Computed values

At the PBE+D3(BJ) level, Al8GaInP10 in Cm (keeping the InGaAl8As10 lattice) shows a me* of 0.13 m_e.
At the DFT (LDA) level, ZrSi2O6 in C222 (6 GPa) shows a me* of 0.57 m_e.
At the TASK level, Bi3Sb in Pm shows a calculated VBM–CBM gap of 0.00 eV.
According to PBE+U, Mn3Li5P4O16 in Pm has a magnetic moment per atom of 0.50 Bohr magnetons per atom.
According to PET-OMAD-S (machine-learned potential), CdPbSe2 in R-3m has a bulk modulus B of 57 GPa.
According to DFT (LDA), ZnCu2Zr3 in Fd-3m (3 GPa) has a calculated VBM–CBM gap of 0.00 eV.
According to DFT (r2SCAN), Pb3Hg3STe5 in Pmmm (remark: doubtful: the k-mesh, or the interpolation on it, may be too coarse) has a mean nearest-neighbour distance of 3.052 Å, an a-axis lattice constant of 4.442 Å, a lattice parameter b of 6.148 Å and a c lattice constant of 13.35 Å.
According to DFT-PBE, WSeS in P-6m2 has a harmonic average of the effective mass of holes over crystal directions of 0.778 m_e.
Measurements on SnO2 (P42/mnm) find a band gap of 3.5 eV (approximate). According to WC, pyrite-type tin dioxide has a calculated VBM–CBM gap of 0.49 eV.
At the DFT-PBE level, Cd4Zn2Se3Te3 in Cm (-3.6% uniaxial strain along [010]) shows a longest Zn–X distance (X = first-shell neighbor) of 2.683 Å and an average transverse strain of 1.095 %.
According to DFT-PBE, Zr2PbBaO6 in Pmm2 (biaxially strained by -3% in the (010) plane) has a longest Ba–X distance (X = first-shell neighbor) of 3.152 Å and a strain component in the direction normal to (010) of 2.043 %.
At the DFT-PBE level, PZT 50/50 in Pmm2 (-2.25% biaxial (100) strain at constant perpendicular cell length) (remark: doubtful) shows a me* of 0.93 m_e.